Crystal	Case	Theory	Remark	Result
cubic aluminum arsenide	Mo_i center	DD-RSH-CAM	a lower state may be missing; this method missed its lab check on levels	zero-phonon energy for hole capture at a centre of charge 0 1.13 eV; structural relaxation energy after a defect of charge 0 captures a hole 0.19 eV; average phonon energy ⟨ħω⟩ for hole trapping at a defect of charge 0 41 meV; lower-bound Huang-Rhys factor for capture of a hole by the defect with charge 0 4.8; classical NMP hole-capture barrier (initial charge state 0) 1.13 eV; PL band maximum ħω_max for radiative capture of a VBM hole in charge state 0 0.94 eV
a-HfO2 with an OH site density of 6.7 sites/nm²	reaction O-H* + Hf(NMe2)4 → O-Hf(NMe2)3* + HNMe2 (Hf(NMe2)4 = tetrakis(dimethylamido)hafnium) at a full inhibitor layer of pyrrole (bound by pyrrole + OH* → C4H4N* + H2O; 3.3 per nm²), 1.19 nm² supercell, gas pressure 10 Pa	transition-state theory on ωB97M-V//r2SCAN+rVV10	not checked against measurements; an unconfirmed saddle; one patch of a glass that a learned potential made; with estimated vibrations	log10 of the net rate per site in s⁻¹ at 150 °C, ignoring competing reactions -4.0; log10 of the net rate per site in s⁻¹ at 250 °C, ignoring competing reactions -4.6; log10 of the net rate per site in s⁻¹ at 350 °C, ignoring competing reactions -5.1
gas-phase reaction Nb(OtBu)5 → Nb(OH)(OtBu)4 + Me2C=CH2	-	transition-state theory on r2SCAN-D4//ωB97M-V	not checked against measurements	log10(k∞/s⁻¹) at 200 °C -6.8; log10(k∞/s⁻¹) at 300 °C -3.2; log10(k∞/s⁻¹) at 400 °C -0.6
4H-SiC(0001), with one H on each top Si atom, after adsorbing 8.1 H per nm²	0.98 nm² supercell	HSE06//r2SCAN+rVV10	a rebuilt layer, which a real surface needn't reach; on the hexagonally stacked one of this polytype's two terraces; r2SCAN+rVV10 missed its lab check on level shifts	vacuum level offset between the modified and unmodified surfaces (modified minus unmodified), referenced to the bulk-like region of the slab -0.41 eV